Simulation summary

formula	system	method	remark	result
reaction AlH3(N(CH3)3)* → AlH2(N(CH3)3)* + H* on Ru(0001) precovered with 1.3 hfac per nm²	1.59 nm² cell, hfac: hexafluoroacetylacetonate	harmonic transition-state theory on rev-vdW-DF2	this method missed its lab check on clean surfaces' barriers; may be too fast, as any rise to the separated fragments isn't counted	log10 of the reactive sticking coefficient at 300 °C, neglecting site blocking by the layer 0.0
the reaction MoOCl4* → MoCl4* + O* on Mo(321) precovered with 5.4 Si per nm²	1.11 nm² cell	harmonic transition-state theory on optB88-vdW//rev-vdW-DF2	the same calculation in rev-vdW-DF2 missed its lab check on clean surfaces' barriers; the barrier may be too high, as the path starts above the reactants' lowest state; may be too fast, as any rise to the separated fragments isn't counted; further bonds break past the saddle	log10 of the reaction probability per gas-surface collision at 300 °C 0.0